orthorhombic Ag1 Cu5 Ti4 in Cmmm by r2SCAN meta-GGA => mean Ag–neighbor distance (14 nearest neighbors) 2.892 Å
tetragonal Cd1 Pb3 Se3 Te1 in P4mm by HSE06 hybrid DFT => atomic volume 29.3 A^3/atom
monoclinic Ag5 La4 Pd2 in P2/m by r2SCAN+SOC => density of states within about 0.4 eV of the Fermi energy 0.658 states/eV per atom
L12 AuCu3 in Pm-3m by HSE06 hybrid DFT => density of states within about 0.4 eV of the Fermi energy 0.228 states/eV per atom
tetragonal Ge2 Ru1 Zr2 in P4/mbm, (100) slab, 6.4 Å slab by r2SCAN meta-GGA => mean nearest-neighbour distance 2.635 Å, film thickness t from the outermost nuclear positions 5.565 Å, shortest nearest-neighbor distance 2.504 Å
cubic Co1 Fe1 Ti1 V1 in F-43m, Va_Fe^×, 32-atom supercell by r2SCAN meta-GGA (remark: doubtful) => density of states within about 0.4 eV of the Fermi energy 0.733 states/eV per atom, spin polarisation in the vicinity of the Fermi level 50.50 %, net magnetic moment of the simulation cell (spin only) 14.43 Bohr magnetons, maximum local spin moment 1.590 Bohr magnetons
BaIrNiAs2 in I-4m2, (100) surface, 4.0 Å film by r2SCAN+rVV10 => work function 4.41 eV
tetragonal Ge1 S2 in P42/nmc by HSE06+D3(BJ) => theoretical widest DOS gap near the Fermi level E_F 2.371 eV, theoretical E_gap (HOMO-LUMO) 2.371 eV; vs expt.: Ge1 S2 (phase not stated): band gap = 3.4 eV
tetragonal Cu1 In4 Ir1 in P4/mmm, v_Cu^×, 24-site supercell, all Δμ = 0 relative to the elemental phases by PET-MAD-S 1.6 (machine-learned potential) => formation energy 0.27 eV
monoclinic As3 Ga1 In6 P4 in Cm, Li_i^×, 28-atom supercell by r2SCAN+D3(BJ)-ATM => theoretical widest DOS gap near the Fermi level E_F 0.622 eV, theoretical E_gap (HOMO-LUMO) 0.000 eV
monoclinic Ga3 In1 O2 Y8 in Pm by DFT (PBEsol) => atomic volume 24.0 A^3/atom
tetragonal Am1 Cl1 O1 in P4/nmm, (100) slab, 5.9 Å slab by PBEsol+U => net magnetization 2.00 μ_B/atom
triclinic Te5 Ti3 in P-1, v_Ti^× (site 3 of 4), Te-rich environment, 32 atoms per supercell by DFT-LDA (remark: doubtful: it includes the strain energy of another functional's geometry) => formation energy 0.52 eV
tetragonal Co4 Ge6 Sr1 in I-42m, (001) slab, 8.5 Å slab by DFT (PBEsol) => EA 4.32 eV
trigonal Nb1 S6 Se4 Sn4 in P3m1 by rev-vdW-DF2 => density of states within about 0.4 eV of the Fermi energy 0.198 states/eV per atom
trigonal Al3 Pt2 in P-3m1, Na_Al (6-fold site), 1/18 substitution by r2SCAN+D3(BJ) => density of states within about 0.4 eV of the Fermi energy 0.197 states/eV per atom
LaCuAuGe2 in I-4m2, neutral Cu vacancy, 25-atom cell by r2SCAN+SOC => density of states within about 0.4 eV of the Fermi energy 0.312 states/eV per atom
tetragonal Ag1 C1 Ca2 Ir1 in P4/mmm by r2SCAN meta-GGA => lattice parameter along the a axis 5.138 Å, cell length c 3.823 Å
scheelite-type HfGeO4, (101) slab, 13.2 Å slab by vdW-DF3-opt1 => theoretical E_gap 3.32 eV
tetragonal Au2 Pb1 Y2 in P42/mnm, Sn_Pb, 1/8 substitution by r2SCAN meta-GGA => lattice parameter along the a axis 7.978 Å, cell length c 7.495 Å, average distance from the dopant site to its 14 nearest neighbors 3.423 Å, relative variation of the volume per atom -0.219 %
orthorhombic Mg1 Ni1 Si1 in Pnma, (010) slab, 4.0 Å slab by DFT (PBEsol) => work function 3.86 eV
PtNi2Cu3 in P3m1 by optPBE-vdW => density of states within about 0.2 eV of the Fermi energy 0.903 states/eV per atom, spin polarisation in the vicinity of the Fermi level -26.28 %, maximum local spin moment 0.384 Bohr magnetons
rhombohedral Se1 Sn2 Te2 in R-3m, two-dimensional (2D) nanosheet, number of layers: 1 by HSE06 hybrid DFT (remark: doubtful: the k-mesh, or the interpolation on it, may be too coarse) => density of states within about 0.2 eV of the Fermi energy 0.348 states/eV per atom
tetragonal Mn1 Pd14 W1 in P4/mmm, W_Pd^× (site 3 of 5), 32-atom supercell by r2SCAN+rVV10 => density of states within about 0.4 eV of the Fermi energy 0.778 states/eV per atom, spin polarisation in the vicinity of the Fermi level 0.44 %, net magnetic moment of the simulation cell (spin only) 8.364 Bohr magnetons, maximum local spin moment 4.225 Bohr magnetons